Computed values

CaPdAuZn in R3m, lattice fixed to that of CaPdCuZn by r²SCAN+SOC → DOS within ~0.2 eV of E<sub>F</sub> 0.344 states/eV per atom, average band velocity magnitude at E<sub>F</sub> 7.635 10⁵ m/s
Ir<sub>2</sub>PdLi<sub>3</sub> in Cmmm by DFT-PBEsol → DOS within ~0.2 eV of E<sub>F</sub> 0.785 states/eV per atom
Ti<sub>2</sub>S<sub>2</sub>SeTe in P3m1 by rVV10 → DOS within ~0.2 eV of E<sub>F</sub> 0.369 states/eV per atom
D022 TaNi<sub>3</sub> in I4/mmm by WC → DOS within ~0.2 eV of E<sub>F</sub> 0.376 states/eV per atom, average band velocity magnitude at E<sub>F</sub> 4.376 10⁵ m/s